Calculated properties

- trigonal AlGeO3 [P-31m, trigonal]: r2SCAN+rVV10 density 4.23 g/cm³, energy above competing phases 37 meV/atom, cohesive energy 5.76 eV/atom
- monoclinic Sc3InS6 [C2/c, monoclinic]: r²SCAN density 3.37 g/cm³, cohesive energy 5.02 eV/atom
- tetragonal Pd2Cu3 [P4/mmm, tetragonal]: r²SCAN density 10.41 g/cm³, energy above competing phases 8 meV/atom, cohesive energy 4.09 eV/atom, states at Fermi level 0.28 per eV per atom
- orthorhombic MgZn2S3 [Cmc2_1, orthorhombic]: r²SCAN density 3.38 g/cm³, energy above competing phases 16 meV/atom, cohesive energy 3.44 eV/atom
- Ni20AlB14 [Fm-3m]: r²SCAN density 7.59 g/cm³, energy above competing phases 32 meV/atom, cohesive energy 5.52 eV/atom, states at Fermi level 0.62 per eV per atom
- cubic Li2InBi [Fm-3m, cubic]: r2SCAN+rVV10 density 6.46 g/cm³, energy above competing phases 33 meV/atom, cohesive energy 2.50 eV/atom, states at Fermi level 0.05 per eV per atom
- tetragonal Hf3Ge2 [P4/mbm, tetragonal]: r²SCAN density 12.06 g/cm³, energy above competing phases -13 meV/atom, cohesive energy 6.13 eV/atom, states at Fermi level 0.61 per eV per atom
- monoclinic ordered Bi2Te2.5S0.5 [Cm, monoclinic]: rev-vdW-DF2 density 7.46 g/cm³, energy above competing phases 27 meV/atom